{"formula": "single Mo adatom on 1 ML pseudomorphic Ru/Pt(111)", "xc": "RPBE", "remark": "not checked against measurements; the added element's arrangement is assumed", "hopping diffusion barrier in the easiest direction [eV]": 0.357, "barrier for exchange with a surface atom [eV]": 0.604}
{"formula": "a 6-atom Fe cluster on α-cristobalite SiO2(101) with 4.9 F per nm²", "case": "lowest form found, unreacted with the surface", "xc": "HSE06+D3(BJ)//r2SCAN+rVV10", "remark": "the same calculation in r2SCAN+rVV10 missed its lab check", "binding energy per atom against isolated adatoms (positive if bound) [eV]": 1.50, "binding energy per atom against free atoms (positive if bound) [eV]": 1.72}
{"formula": "SiMe3Cl adsorbed on bare zinc-blende ZnS(110)", "case": "not dissociated, surface concentration 0.82E14 cm-2", "xc": "ωB97M-V//r2SCAN+rVV10", "remark": "the same calculation in r2SCAN+rVV10 missed its lab check", "adsorption energy (negative if bound) [eV]": -0.75}
{"formula": "c-Si (Fd-3m) at a substitutional Be doping level of 7.7×10²⁰ cm⁻³ (atomic fraction 1.56%)", "case": "neutral dopants arranged periodically, fixed undoped r2SCAN cell, without spin-orbit interaction", "xc": "LAK on r2SCAN geometries", "remark": "not checked against measurements", "spectral weight kept by the unfolded band (at the Fermi surface) [%]": 68, "share of the band on Be (at the Fermi surface) [%]": 8.9, "share of the band on the replaced atom before doping (at the Fermi surface) [%]": 1.6}
{"formula": "dissociation of adsorbed MoOI2 into adsorbed MoI2 and O on Mo/Si-terminated tetragonal MoSi2(110)", "xc": "harmonic transition-state theory on rev-vdW-DF2", "remark": "this method missed its lab check on barriers", "log10 of the forward rate constant in s⁻¹ (200 °C)": 2.1, "log10 of the forward rate constant in s⁻¹ (300 °C)": 4.0, "log10 of the forward rate constant in s⁻¹ (400 °C)": 5.4, "log10 of the backward rate constant in s⁻¹ (300 °C, per site at unit coverages)": 7.5}
{"formula": "LaCl3(10-10)", "case": "ligand transfer Cl* + HCOOH → HCOO* + HCl, which hands HCOO to a top La atom (originally bonded to 8 Cl), lateral cell area of 1.96 nm²", "xc": "HSE06-D3(BJ)//r2SCAN+rVV10", "remark": "not checked against measurements", "adsorption energy before reaction (negative if bound) [eV]": -1.08, "reaction energy (from the separated reactants to the separated products) [eV]": -0.27, "reaction energy (from the separated reactants to the adsorbed products, before desorption) [eV]": -0.54, "desorption energy of the gaseous product [eV]": 0.26}
{"formula": "stepped Mo(110) surface with a single Bi adatom at a close-packed step", "xc": "transition-state theory on r2SCAN+rVV10", "remark": "this method missed its lab check on barriers; the slab's magnetism may be an artefact", "rate per path of hopping along the step's foot (25 °C) [s⁻¹]": 43000, "rate per path of hopping along the step's foot (100 °C) [s⁻¹]": 1.4e+06, "rate per path of hopping along the step's foot (250 °C) [s⁻¹]": 7e+07, "rate per path of hopping along the step's foot (400 °C) [s⁻¹]": 6.2e+08}
{"formula": "amorphous indium-zinc oxide (1:3 In:Zn)", "case": "O atom (neighbours Zn at 1.88 Å (which has 4 O), Zn at 1.95 Å (4 O), Zn at 1.96 Å (4 O)), defect-free, melt-quenched sample 5, broadened by 1 eV, energy scale aligned to the experimental peak of ZnO", "xc": "r2SCAN with half a core hole", "remark": "such values missed their lab check; a learned potential made the glass", "onset of the O K-edge absorption (where the cross-section reaches 0.25 Mb) [eV]": 531.18, "centroid of the O K-edge absorption (over 528 to 548 eV) [eV]": 538.59, "peak energy of the O K-edge absorption (1st of 3 peaks) [eV]": 536.2, "peak energy of the O K-edge absorption (2nd of 3 peaks) [eV]": 539.2, "peak energy of the O K-edge absorption (3rd of 3 peaks) [eV]": 542.7}